Simulation summary

| compound | space group | theory | remark | result |
|---|---|---|---|---|
| Co3 Fe12 Ni1 | No. 221 | DFT (PBEsol) | - | energy relative to the composition-weighted average of Fe$_3$Co and Fe$_3$Ni in their Fm-3m forms -2.436 meV atom⁻¹; Voigt–Reuss–Hill shear modulus 103.5 GPa; Young's modulus E in the Hill approximation 267.4 GPa; highest Gamma-point phonon wavenumber of the calculated cell 323.2 cm^-1; ν$_{VRH}$ 0.292; longitudinal sound speed in the polycrystalline material 6.426 km/s |
| Co1 Fe6 Ni1 | No. 123 | HSE06 hybrid DFT | doubtful: it includes the strain energy of another functional's geometry | energy relative to the composition-weighted average of Fe$_3$Co and Fe$_3$Ni in their Fm-3m forms -14.76 meV atom⁻¹ |